Calculated properties

PET-OMAD-S (machine-learned potential) gives ordered Ta$_{1.5}$Nb$_{0.5}$MoC$_3$ [P3m1, trigonal] a C$_{44}$ of 188.6 GPa, a ν$_H$ of 0.290, a polycrystalline longitudinal elastic wave velocity v$_l$ of 6.594 km s⁻¹, a polycrystalline transverse sound velocity of 3.588 km s⁻¹ and a Debye temperature from elastic wave velocities of 540.8 K.
PET-MAD-S 1.6 (machine-learned potential) predicts that ordered W$_{0.5}$Mo$_{0.5}$N [P3m1, trigonal] has a C$_{44}$ of 42.61 GPa, a ν$_H$ of 0.377, a polycrystalline longitudinal elastic wave velocity v$_l$ of 5.521 km s⁻¹, a polycrystalline transverse sound velocity of 2.457 km s⁻¹ and a Debye temperature from elastic wave velocities of 362.2 K.
MACE-MPA-0+D3(BJ) (machine-learned potential) gives SrCa$_2$O$_3$ [P$\bar{3}$m1, trigonal] a C$_{44}$ of 75.02 GPa, a ν$_H$ of 0.222, a polycrystalline longitudinal elastic wave velocity v$_l$ of 7.101 km s⁻¹, a polycrystalline transverse sound velocity of 4.247 km s⁻¹ and a Debye temperature from elastic wave velocities of 569.7 K.
DFT (r2SCAN) gives IrF$_3$ [R$\bar{3}$c, rhombohedral] a C$_{44}$ of 53.85 GPa, a ν$_H$ of 0.312, a polycrystalline longitudinal elastic wave velocity v$_l$ of 3.571 km s⁻¹, a polycrystalline transverse sound velocity of 1.865 km s⁻¹ and a Debye temperature from elastic wave velocities of 270.1 K.
MACE-MPA-0 (machine-learned potential) gives TlAlPAs [P3m1, trigonal] a C$_{44}$ of 18.95 GPa, a ν$_H$ of 0.332, a polycrystalline longitudinal elastic wave velocity v$_l$ of 4.134 km s⁻¹, a polycrystalline transverse sound velocity of 2.074 km s⁻¹ and a Debye temperature from elastic wave velocities of 235.3 K.
PET-OMat-S (machine-learned potential) predicts that AgTi$_2$As$_3$ [P$\bar{4}$m2, tetragonal] has a C$_{44}$ of 9.99 GPa and a ν$_H$ of 0.380.
DFT (r2SCAN) gives CdSnSb2 [I-42d] a C$_{44}$ of 27.16 GPa, a ν$_H$ of 0.295, a polycrystalline longitudinal elastic wave velocity v$_l$ of 3.523 km s⁻¹, a polycrystalline transverse sound velocity of 1.899 km s⁻¹ and a Debye temperature from elastic wave velocities of 192.9 K.
PET-OMat-S+D3(BJ) (machine-learned potential) gives CdGa$_4$P$_4$Te [R3m, rhombohedral] a C$_{44}$ of 14.29 GPa, a ν$_H$ of 0.330, a polycrystalline longitudinal elastic wave velocity v$_l$ of 4.714 km s⁻¹, a polycrystalline transverse sound velocity of 2.375 km s⁻¹ and a Debye temperature from elastic wave velocities of 281.2 K.
PET-OMat-S+D3(BJ) (machine-learned potential) gives ordered Mg$_{0.5}$Cd$_{0.25}$Zn$_{0.25}$O [P$\bar{4}$m2, tetragonal] a C$_{44}$ of 50.92 GPa, a ν$_H$ of 0.363, a polycrystalline longitudinal elastic wave velocity v$_l$ of 5.946 km s⁻¹, a polycrystalline transverse sound velocity of 2.756 km s⁻¹ and a Debye temperature from elastic wave velocities of 392.7 K.
DFT (r2SCAN) gives ordered Mg$_{0.75}$Hg$_{0.25}$Se [P$\bar{4}$3m, cubic] a C$_{44}$ of 24.42 GPa, a ν$_H$ of 0.350, a polycrystalline longitudinal elastic wave velocity v$_l$ of 3.994 km s⁻¹, a polycrystalline transverse sound velocity of 1.917 km s⁻¹ and a Debye temperature from elastic wave velocities of 214.0 K.
PET-MAD-S 1.6 (machine-learned potential) gives AuPd2In3 [P4/mmm] a C$_{44}$ of 23.28 GPa, a ν$_H$ of 0.434, a polycrystalline longitudinal elastic wave velocity v$_l$ of 3.329 km s⁻¹, a polycrystalline transverse sound velocity of 1.137 km s⁻¹ and a Debye temperature from elastic wave velocities of 146.1 K.
hybrid DFT (HSE06) gives TiRhCuGa [F$\bar{4}$3m, cubic] a C$_{44}$ of 83.67 GPa and a ν$_H$ of 0.383.
MACE-MPA-0 (machine-learned potential) predicts that Zn$_2$ScIn$_3$O$_8$ [R$\bar{3}$m, rhombohedral] has a C$_{44}$ of 51.74 GPa, a ν$_H$ of 0.316, a polycrystalline longitudinal elastic wave velocity v$_l$ of 6.059 km s⁻¹, a polycrystalline transverse sound velocity of 3.146 km s⁻¹ and a Debye temperature from elastic wave velocities of 445.9 K.
PET-OMAD-S (machine-learned potential) predicts that YSc$_4$InN$_6$ [P$\bar{3}$m1, trigonal] has a C$_{44}$ of 116.6 GPa, a ν$_H$ of 0.224, a polycrystalline longitudinal elastic wave velocity v$_l$ of 8.167 km s⁻¹, a polycrystalline transverse sound velocity of 4.873 km s⁻¹ and a Debye temperature from elastic wave velocities of 703.8 K.
MACE-MPA-0 (machine-learned potential) gives VRuCu$_2$ [P4/mmm, tetragonal] a C$_{44}$ of 120.7 GPa and a ν$_H$ of 0.381.
PET-OMAD-S (machine-learned potential) predicts that ordered Mg$_{0.4}$Zn$_{0.6}$S$_{0.8}$Se$_{0.2}$ [R3m, rhombohedral] has a C$_{44}$ of 16.90 GPa, a ν$_H$ of 0.340, a polycrystalline longitudinal elastic wave velocity v$_l$ of 5.160 km s⁻¹, a polycrystalline transverse sound velocity of 2.542 km s⁻¹ and a Debye temperature from elastic wave velocities of 307.3 K.